Computed values

Compound  Symmetry  Case  Theory  Result
CuAl$_{2}$ (copper dialuminide)  I4/mcm, #140  randomly distributed O interstitials, 6.2 per 100 lattice sites  GGA-PBEsol  r.m.s. atomic displacement √⟨u²⟩ relative to the lattice sites 0.11 Å; largest principal strain against the perfect crystal at equal volume (in any cell, uncertain by up to 2 points) 2.0 %; average number of Al neighbors per interstitial atom 4
Rh (rhodium)  Fm$\bar{3}$m, #225  randomly distributed H interstitials, 12.0 per 100 lattice sites  GGA-PBEsol  r.m.s. atomic displacement √⟨u²⟩ relative to the lattice sites 0.04 Å; largest principal strain against the perfect crystal at equal volume (in any cell, uncertain by up to 2 points) 0.1 %; average number of Rh neighbors per interstitial atom 6